Calculated properties

Within ωB97M-V/C-PCM//B3LYP-D4, the aqueous cleavage of the Si-N bond of SiH2(NH2)-NHSiH3 (a cluster model of hydrogen-rich nitride or polysilazane) by F⁻ (extra explicit waters: 3, etchant: 1 M, mechanism: associative) (remark: this method missed its lab check) is found to have a Gibbs energy of the third intermediate relative to the separated reactants (adduct, 25 °C) of 27.8 kJ/mol, a Gibbs energy of the fourth transition state relative to the separated reactants (H transfer, 25 °C) of 53.1 kJ/mol, a Gibbs energy of the fourth intermediate relative to the separated reactants (adduct, 25 °C) of 48.3 kJ/mol, a Gibbs energy of the fifth transition state relative to the separated reactants (Si-N breaks, 25 °C) of 47.2 kJ/mol and a Gibbs energy of the product complex relative to the separated reactants (25 °C) of -4.2 kJ/mol.
the gas-phase dissociative electron attachment e⁻ + PCl5 → PCl4 + Cl⁻ was studied in ωB97M-V//ωB97X-D3(BJ) (remark: not checked against measurements), where its thermochemical threshold energy at 0 K equals -1.22 eV.
polar orthorhombic (Pca21) Hf0.5Zr0.5O2 with La on 12.5% of the cation sites, Si on 6.25% of the cation sites and compensating vacancies on 3.12% of the O sites (stress-free, one quasi-random Hf13Zr13La4Si2O62 cell, single domain, axis 1 the long one and 3 along the polarization as counted from fluorite) was studied in r2SCAN+rVV10 (remark: functionals disagree widely), where its clamped-ion piezoelectric constant e33 equals 0.45 C/m² and its internal-strain part of the piezoelectric constant e33 equals -0.35 C/m².
Within r2SCAN+rVV10, Al(111) + 3.6 N/nm² (adsorbed on the bare surface) (surface unit cell of 0.83 nm²) (remark: a rebuilt layer, which a real surface needn't reach; this method missed its lab check on level shifts) is found to have a work function of 4.36 eV and a change in work function from the unmodified surface of 0.18 eV.